According to r²SCAN+rVV10, the (100) face of double perovskite strontium iron rhenium oxide (I4/m, No. 87) (film 5.5 angstroms in thickness) (remark: doubtful: it includes the strain energy of another functional's geometry) has an E_surf of 1.32 J m⁻². According to PET-OMat-S (machine-learned potential), the (112̄0) face of Co4 Ni1 Pd1 (P6̄m2, No. 187) (film 6.3 angstroms in thickness) has an E_surf of 2.15 J m⁻². At the r²SCAN+SOC level, the (001) face of Au1 C1 Zr2 (Cmcm, No. 63) (film 7.0 angstroms in thickness) (remark: doubtful: it includes the strain energy of another functional's geometry) shows an E_surf of 1.74 J m⁻². At the r2SCAN level, the (001) surface of Mg2GeSi2O8 (C2/m) (7.6 Å film) shows an E_surf of 1.63 J m⁻². According to PET-OMat-S (machine-learned potential), the (11-20) surface of Hf2ZrNbN4 (R-3m) (6.3 Å film) has an E_surf of 2.20 J m⁻². At the r²SCAN+D3(BJ)-ATM level, the (010) face of Br1 F2 Hg1 Rb1 (P2₁/m, No. 11) (film 9.7 angstroms in thickness) shows an E_surf of 0.23 J m⁻². According to r2SCAN, the (100) face of Al4 Co1 Ru3 (I4/mmm, No. 139) (film 4.2 angstroms in thickness) has an E_surf of 2.40 J m⁻². At the PET-OMAD-S+D3(BJ) (machine-learned potential) level, the (010) face of Ba1 P2 Sr1 Zn1 (Cmc2₁, No. 36) (film 8.3 angstroms in thickness) shows an E_surf of 0.95 J m⁻². According to r2SCAN, the (0001) surface of Co2AuSn4 (R-3m) (9.0 Å film) has an E_surf of 0.92 J m⁻². At the PET-OMAD-S (machine-learned potential) level, the (101̄0) face of Ag1 Au2 Ca1 Zn2 (P3̄m1, No. 164) (film 7.7 angstroms in thickness) shows an E_surf of 1.19 J m⁻². According to r²SCAN+SOC, the (110) face of Mn1 Pd4 (I4/m, No. 87) (film 4.3 angstroms in thickness) (remark: not the ground state) has an E_surf of 1.87 J m⁻². According to HSE06, the (100) face of Fr1 K2 Nb1 O4 (I4̄2m, No. 121) (film 9.7 angstroms in thickness) has an E_surf of 0.36 J m⁻².